First-principles data

crystal & space group & case & functional & remark & isotropic ⁶⁹Ga hyperfine coupling a [MHz] & axial ⁶⁹Ga hyperfine coupling b (A∥ = a + 2b) [MHz] \\
\hline
wurtzite GaN & P63mc & Fe on Ga's site next to interstitial Be, charge +1, spin 2, about Cs symmetry, nucleus: Ga with 4 N at 1.94 to 1.95 Å, 2.9 Å from the atom with the most spin & hybrid DFT (HSE06) & the isotropic part lacks core polarization & 7.36 & 0.85 \\
β-Ga2O3 & C2/m & Mo on Ga's site, charge +1, spin 1, on the Ga site with 6 O at a mean 2.00 Å, about C1 symmetry, nucleus: Ga with 4 O at 1.82 to 1.87 Å, 3.4 Å from the atom with the most spin & hybrid DFT (HSE06) & the isotropic part lacks core polarization & 25.4 & 1.59 \\
ZB GaAs & - & H–N defect pair (Hᵢ–N_As), charge 0, spin 1/2, about C3v symmetry, nucleus: Ga with 1 H at 2.19 Å and 3 As at 2.43 Å, with the most spin & r2SCAN on HSE06 geometries & the isotropic part lacks core polarization; in a test radical the isotropic part was over 25% off the all-electron value & 1162 & 100 \\